{"formula": "bixbyite indium oxide", "case": "complex of F at an interstitial site and a Zr-on-In substitution (F_i–Zr_In), charge +1, spin 1/2, on the In site with 6 O at a mean 2.19 Å, about C1 symmetry, nucleus: In with 6 O at 2.09 to 2.23 Å, 2.13 Å from the atom with the most spin", "xc": "r2SCAN on HSE06 geometries", "remark": "a lower, rearranged state exists; the isotropic part lacks core polarization", "indium-115 isotropic HFC constant [MHz]": -98.1, "anisotropic ¹¹⁵In hyperfine interaction constant b (A∥ = a + 2b) [MHz]": -2.47}